Calculated properties

| crystal | space group | case | method | remark | result |
|---|---|---|---|---|---|
| Au2HfAl | Fm-3m | r2SCAN structure | r²SCAN + Boltzmann transport with a constant mean free path | this method missed its lab check; the lattice has imaginary phonons at 295 K in one or more functionals | weak-field ordinary Hall coefficient at 295 K -3.64 ×10⁻¹⁰ m³/C |
| CsCl-type ReTi | - | - | PBEsol + Boltzmann transport with electron-phonon scattering | the same calculation in r2SCAN missed its lab check on Hall coefficients for a constant mean free path | weak-field ordinary Hall coefficient at 295 K 1.53 ×10⁻¹⁰ m³/C; phonon-limited Hall mobility μ$_H$ at 295 K 29 cm² V⁻¹ s⁻¹ |